Calculations on the (101̄0) facet of AuCuSb₂ [#164] (t_film = 11.3 Å) with DFT (PBEsol) yield a DOS within ~0.2 eV of EF of 0.311 states/eV per atom. Calculations on a film with its surfaces parallel to the (001) planes of RbBH₄ (thickness: approx. 10 Å, indexing: ordered cell) with revPBE yield an ionization potential of 6.46 eV. With DFT (PBEsol), we obtain for the (11-20) surface of PtCoOSe [R3m] (6.1 Å film) (remark: doubtful: the gap is so narrow that the bands may be crossed or inverted) a calculated direct band gap of 0.109 eV. Calculations on the (100) surface of Ti5NbN6 [C2/m] (6.4 Å film) with DFT (PBEsol) yield a surface energy per unit area of 1.51 J m-2.